Computed values

Within r²SCAN+rVV10, a free-standing (111) film of 10 cation layers cut from polar orthorhombic (Pca21) HfO2 (polar axis c, bare) (remark: not checked against measurements) is found to have an ECoN in cation layer 1 (numbered from the positive face of the polarization) of 5.6, an ECoN in cation layer 2 (numbered from the positive face of the polarization) of 6.7, an ECoN in cation layer 3 (numbered from the positive face of the polarization) of 6.6, an ECoN in cation layer 4 (numbered from the positive face of the polarization) of 6.6, an ECoN in cation layer 5 (numbered from the positive face of the polarization) of 6.6 and an ECoN in cation layer 6 (numbered from the positive face of the polarization) of 6.6.